Simulation summary

At the r²SCAN level, arsenic substituted for silicon at the (112)[1-10] symmetrical tilt grain boundary in C11b-structured WSi2 (substituting for Si on the boundary plane, one solute atom per 0.82 nm²) (remark: not checked against measurements; the solute relaxes over 1 Å off that site) shows an energy of the segregated solute minus that of the solute on a substitutional site in bulk WSi2 of -0.80 eV.

At the RPBE level, As on the Si site at the coincidence interface between tetragonal WSi2(110) and N-terminated TiN(111) (1 solute per 0.71 nm², 4:9 surface unit cell match, twist angle 0.2°, TiN strain 1.2% and 0.4%) (remark: not checked against measurements; an idealized interface, with no sites tried inside the TiN) shows an impurity segregation energy at the most favourable site with respect to a substitutional lattice site in bulk WSi2 (negative = exothermic) of -1.02 eV.